Calculated properties

Calculations on hexagonal Li3Sb [P63/mmc] with PBEsol yield an effective mass of electrons of 0.28 m₀.

With r2SCAN, we obtain for Ga5AlAs6 [Cm] (-1% biaxial strain in the (001) plane) an effective mass of electrons of 0.10 m₀.

Calculations on Sn2Pt2S7Se [P3m1] (-2.25% biaxial strain in the (0001) plane) with PBE+D3(BJ) yield an effective mass of electrons of 0.41 m₀.

Calculations on Ge5Si9 [C2] with r2SCAN yield an effective mass of electrons of 0.27 m₀.